Simulation summary

compound	case	method	remark	oxygen-17 quadrupolar coupling C_Q [MHz]	electric field gradient asymmetry parameter
am-InGaZnO<sub>4</sub>	O atom (neighbours Ga at 1.83 Å (which has 4 O), Ga at 1.92 Å (4 O), In at 2.28 Å (4 O); 2.8 Å from the defect) at an O vacancy (charge 0; the missing O was bonded to 2 In and 2 Ga; nearest metals In at 1.6 Å, Ga at 2.0 Å, Ga at 2.4 Å, In at 2.6 Å and Zn at 2.9 Å)	r²SCAN	such values missed their lab check; a learned potential made the glass	4.64	0.58